First-principles data

DFT-PBEsol gives a neutral Sr vacancy in Sr2AuCu3Sn4 [P-4m2] (30-atom cell, from the pure elements) a formation energy of 3.4 eV.
BEEF-vdW predicts that a neutral Al-on-As antisite defect (site 1 of 4) in Al5Ga2BAs8 [Fmm2] (32-atom supercell, elemental reference states) (remark: doubtful: it includes the strain energy of another functional's geometry) has a formation energy of 3.0 eV.
DFT-PBEsol gives a neutral Ni-on-Zn antisite in Ni6Zn2C [Fm-3m] (36-atom cell, from the pure elements) a formation energy of 1.5 eV.
PET-OMat-S (machine-learned potential) gives the neutral Al vacancy (site 3 of 3) in Al8CoLa2 [P4/mmm] (33-atom supercell, elemental reference states) a formation energy of 1.5 eV.